DFT results

Compound	Space group	Method	Imaginary part of the interband dielectric function at 0.5 eV	Imaginary part of the interband dielectric function at 0.75 eV	Imaginary part of the interband dielectric function at 1 eV	Imaginary part of the interband dielectric function at 1.25 eV	Imaginary part of the interband dielectric function at 1.5 eV	Imaginary part of the interband dielectric function at 2 eV
PrRuGe (praseodymium ruthenium germanide)	#129	r2SCAN meta-GGA	48	21	20	20	15	17